First-principles data

crystal; symmetry; system; functional; remark; result
aqueous oxidation of the Si-Si bond of SiH-Si under the dimer of a nine-atom cage cut from Si(100) and capped with H (a cluster model of silicon) by peracetic acid; -; 3 further explicit waters, etchant at 1 mol/L, multistep oxidation; ωB97M-V/C-PCM//B3LYP-D4; "this method missed its lab check; no saddle was found, so a constrained structure stands in for it"; activation free energy from the separated reactants to the first transition state (Si–O bond formation) at 25 °C 102.4 kJ/mol
amorphous Ga₂O₃ (a-Ga₂O₃); -; O atom (neighbours Ga at 1.87 Å (which has 4 O), Ga at 1.93 Å (4 O), Ga at 1.94 Å (5 O)), defect-free, quenched sample 6, 1 eV broadening, energy scale calibrated to ZnO's measured peak; r2SCAN with a full core hole; "not checked against measurements; a learned potential made the glass"; "O K-edge absorption cross section at the 1st of 2 peaks 1.39 Mb; σ_abs at O K-edge peak 2 of 2 1.08 Mb"
Al3 In1 P4; P4̄3m, cubic; substitutional Co on the Al site (Co_Al), an ordered alloy; HSE06 hybrid DFT; this method missed its lab check on levels; emission linewidth at 300 K for electron capture by the 0 charge state 0.24 eV
gaseous Cu(acac)(NMe3); -; name: (acetylacetonato)(trimethylamine)copper; binary-encounter-Bethe (BEB) theory on G0W0 levels//ωB97X-D3(BJ); not checked against measurements; "electron-impact total ionization cross section (TICS) at 50 eV 29.8 Å²; electron-impact total ionization cross section (TICS) at 70 eV 32.3 Å²; electron-impact total ionization cross section (TICS) at 100 eV 32.2 Å²; electron-impact total ionization cross section (TICS) at 200 eV 26.9 Å²; electron-impact total ionization cross section (TICS) at 500 eV 16.8 Å²; electron-impact total ionization cross section (TICS) at 1000 eV 10.5 Å²"
amorphous indium-gallium oxide (1:1 In:Ga); -; "In atom (bonded to 5 O; 3.93 Å from the defect) at an O vacancy with one H 4.3 Å away (charge -1; as H on metal; the missing O was bonded to 1 In and 2 Ga; the metals nearest to the vacant site are Ga at 1.6 Å, Ga at 1.7 Å, In at 1.8 Å, Ga at 2.7 Å and Ga at 4.2 Å)"; LAK on r2SCAN geometries; "such values missed their lab check, which had only other elements; a learned potential made the glass; metals trap two of the electrons, and in HSE06 such forms are almost never as stable as charge +1; the sign means little, as η is near 1"; quadrupole coupling constant C_Q of ¹¹⁵In 188 MHz
fluorinated m-HfO₂(1̄11) (18.3 F/nm²); -; one impact of a neutral 5 eV F atom, incident along the normal, aimed at a point 0.1 Å from the highest Hf atom, on a line that passes 0.54 Å from F 1.8 Å above the top and 0.10 Å from Hf at the top, slab at 0 K, depths below the host's highest atom, negative above it; r2SCAN molecular dynamics; "the total energy wasn't well conserved; one trajectory, not a mean"; "potential energy change at 1.3 fs -0.02 eV; potential energy change at 10.1 fs -0.07 eV; potential energy change at 19 fs 0.96 eV; potential energy change at 23.7 fs 2.34 eV; potential energy change at 35.1 fs 0.69 eV; potential energy change at 54.6 fs 2.64 eV"
amorphous In-Ga oxide (In:Ga = 1:5); -; "O atom (bonded to 3 Ga; 3.87 Å from the defect) at interstitial H (charge -1; as a hydroxyl; nearest metals Ga at 2.3 Å, Ga at 2.7 Å, Ga at 2.7 Å, Ga at 2.7 Å and In at 2.8 Å)"; HSE06 on r2SCAN geometries; "such values missed their lab check; a learned potential made the glass; metals trap two of the electrons, and in HSE06 such forms are almost never as stable as charge +1; includes a lasting rearrangement of the glass; the sign means little, as η is near 1"; ¹⁷O quadrupole coupling constant (C_Q) 3.92 MHz
reaction SiH₃SiH₂* → SiH₃* + SiH₂* on the Ru/Si termination of CsCl-type RuSi(110) precovered by Si at 8.2 per nm²; -; 0.97 nm² cell; harmonic transition-state theory on rev-vdW-DF2; "this method missed its lab check on clean surfaces' barriers; a pose with a barely broken bond is lower; an adsorbed state may be short-lived"; log10 of the backward rate constant in site⁻¹ s⁻¹ at 300 °C and unit coverages 1.6